{"compound": "Si: the Si(001) surface with 1 P and 1 H added, structure 7b3979", "method": "r²SCAN", "energy relative to the starting structure [eV]": -0.66}